Simulation summary

r2SCAN gives hexagonal Pr3TiSb5 in P6_3/mcm a formation energy per atom of -1.07 eV atom⁻¹. r2SCAN predicts that SrRu2Ge2 in I4/mmm has a formation energy per atom of -0.55 eV atom⁻¹. r2SCAN predicts that orthorhombic KGaSb4 in Pnma has a formation energy per atom of -0.32 eV atom⁻¹. HSE06 gives triclinic Ca4HfN4 in P-1 a formation energy per atom of -1.16 eV atom⁻¹.